Calculated properties

Ra2UTiO6 [No. 139] | r²SCAN+U | VB1–VB2 splitting in the spin channel of the VBM: 1.19 eV
LaI2F [No. 194] | r²SCAN+rVV10 | band gap pressure coefficient: -19.9 meV/GPa | theoretical band gap volume deformation potential: 0.44 eV | theoretical slope of the minimum direct gap vs. ln(V/V0): 0.44 eV | modulus of hydrostatic compression: 22.1 GPa
Mg2Rh5SiB2 [P4/mbm] | r2SCAN | ωp: 2.94 eV | rms band velocity at the Fermi level: 4.86 ×10⁵ m/s | product of electrical resistivity ρ and carrier mean free path λ: 29.9 ×10⁻¹⁶ Ω m² | smallest principal plasma frequency: 2.60 eV | largest principal plasma frequency: 3.52 eV | product of resistivity and electron mean free path along the most favourable axis: 21.8 ×10⁻¹⁶ Ω m²
KCuPuSe3 [No. 63] | r²SCAN+rVV10 shifted to the HSE06 gap | refractive index at 589 nm for light polarized along a: 2.61 | index of refraction along b at a wavelength of 589 nm: 2.62 | refractive index at 589 nm for light polarized along c: 2.21
Ca3Ag2Zn2Sb4 [No. 164] | r²SCAN+rVV10 | 5p-projected electron count per Sb site in the occupied bands: 4.7 | occupied Sb 5p band centre relative to EF: -2.91 eV
C12H8CdN10S2 [No. 41] | r²SCAN+rVV10 | average Bader volume of Cd: 14.9 Å³ | average Bader volume of C: 9.7 Å³ | average Bader volume of N: 15.0 Å³ | average Bader volume of H: 5.9 Å³ | average Bader volume of S: 33.2 Å³
La2AsN [No. 129] | r2SCAN | enthalpy of formation: -1.61 eV atom⁻¹
RbAs2Cl8 [No. 12] | r²SCAN+rVV10 | VB1–VB2 splitting in the spin channel of the VBM: 0.44 eV
Zr4Sn [No. 74] | r2SCAN | lightness in the CIE L*a*b* color space: 78 | CIELAB a* (+ red, − green): 3 | CIELAB yellow-blue coordinate b*: 2 | metric chroma C*ab: 4
Zr2Pd4In3 [No. 164] | r2SCAN | volume-normalized absorption cross section of a small nanosphere in water (400–700 nm): 13 μm²/μm³ | volume-normalized absorption cross section of a small nanosphere in water (700–1350 nm): 6.2 μm²/μm³
Rb3LaSc2Te6 [No. 12] | r²SCAN+rVV10 | average Bader volume of Rb: 29.7 Å³ | average Bader volume of La: 23.4 Å³ | average Bader volume of Sc: 12.3 Å³ | average Bader volume of Te: 49.0 Å³
fluorite cadmium fluoride [No. 225] | r2SCAN | band gap pressure coefficient: 32.7 meV/GPa | theoretical band gap volume deformation potential: -3.70 eV | theoretical slope of the minimum direct gap vs. ln(V/V0): -2.37 eV | modulus of hydrostatic compression: 113 GPa [observed: bulk modulus 105.4 GPa (fluorite, 295 K, adiabatic, ultrasonic pulse)]
RhPt2Cu [No. 139] | r2SCAN | ε1 at 633 nm: -24 | imaginary dielectric function ε2(633 nm): 34
C18H11F5 [P-1] | r²SCAN+rVV10 | energy above hull (E_hull): 292 meV atom⁻¹ | cohesive energy of the solid: 5.23 eV atom⁻¹ | density ρ: 1.60 g/cm³
HoCu4Au [F-43m] | r2SCAN | spectral position of the reflectivity minimum: 640 nm | reflectance at the dip minimum: 39 %
V(BF4)2 [No. 12] | r²SCAN+U+rVV10 | shear elastic modulus: 11.3 GPa | E: 29.0 GPa | Poisson's ratio (μ): 0.28 | density ρ: 2.96 g/cm³ | modulus of hydrostatic compression: 15.5 GPa | A^U: 4.5